First-principles data

## dolomite-type SrB<sub>2</sub>SnO<sub>6</sub> [R-3, #148], substitutional indium on the tin site, 1/4 substitution
r²SCAN results
substitution energy: 2.39 eV

## monoclinic Ru<sub>2</sub>PS<sub>2</sub>Br [P2<sub>1</sub>, #4], substitutional selenium on the bromine site, 1/4 substitution
LDA results
substitution energy: 0.00 eV

## rhombohedral Al<sub>2</sub>Ru<sub>4</sub>NbTi [R-3m, #166], substitutional tantalum on the niobium site, 1/4 substitution
r²SCAN results
substitution energy: -0.31 eV

## rhombohedral Sn<sub>4</sub>S<sub>7</sub>Te [R3m, #160], substitutional indium on the tin site (next to 6 S), 1/8 substitution
revPBE+D3(BJ) results
remark: doubtful: it includes the strain energy of another functional's geometry
substitution energy: 0.24 eV

## In2GaAlAs4 [R3m], Hg substituting for Ga, 1 in 4
LDA results
substitution energy: 1.20 eV

## InCu7O4 [P2/m], F substituting for O (4-fold site), 1 in 8
SevenNet-l3i5 (machine-learned potential) results
substitution energy: -0.22 eV

## monoclinic Ga<sub>5</sub>PAs<sub>4</sub> [Cm, #8], substitutional mercury on the gallium site (site 3 of 5), 1/15 substitution
r²SCAN+SOC results
remark: doubtful: it includes the strain energy of another functional's geometry
substitution energy: 1.74 eV

## trigonal Si<sub>3</sub>Ge<sub>2</sub>Sn [P3m1, #156], substitutional arsenic on the germanium site (site 4 of 4), 1/12 substitution
PET-OMAD-S (machine-learned potential) results
substitution energy: 0.42 eV

## monoclinic Al<sub>2</sub>GaInN<sub>4</sub> [Pm, #6], substitutional mercury on the gallium site, 1/4 substitution
SCAN results
remark: doubtful: it includes the strain energy of another functional's geometry
substitution energy: 4.82 eV

## trigonal SnSi<sub>2</sub> [P-3m1, #164], substitutional arsenic on the silicon site (next to 1 Si and 3 Sn), 1/16 substitution
PET-MAD-S 1.6 (machine-learned potential) results
substitution energy: -0.21 eV

## triclinic As<sub>3</sub>SbSeTe<sub>5</sub> [P1, #1], substitutional phosphorus on the tellurium site (site 4 of 5), 1/15 substitution
GGA-PBEsol results
substitution energy: 0.73 eV

## tetragonal ZnCdMg<sub>2</sub>O<sub>4</sub> [P4/mmm, #123], substitutional nitrogen on the oxygen site (next to 2 Cd and 4 Mg), 1/16 substitution
MACE-MPA-0 (machine-learned potential) results
substitution energy: 4.47 eV

## orthorhombic Mg<sub>3</sub>CdSeTe<sub>3</sub> [Pmm2, #25], substitutional gallium on the magnesium site (next to 1 Se and 3 Te), 1/12 substitution
GGA-PBEsol results
remark: doubtful
substitution energy: 1.97 eV

## orthorhombic PbSe (lead(II) selenide) [Cmcm, #63], substitutional tellurium on the selenium site, 1/12 substitution
PET-OMat-S (machine-learned potential) results
remark: doubtful: it includes the strain energy of another functional's geometry
substitution energy: 0.38 eV

## In2NAs [P3m1], C substituting for N, 1 in 9
PBE+D3 results
remark: doubtful: it includes the strain energy of another functional's geometry
substitution energy: 1.48 eV

## rhombohedral GaIn<sub>3</sub>O<sub>6</sub> [R3, #146], substitutional zinc on the indium site (site 3 of 3), 1/12 substitution
GGA-PBEsol results
substitution energy: 2.50 eV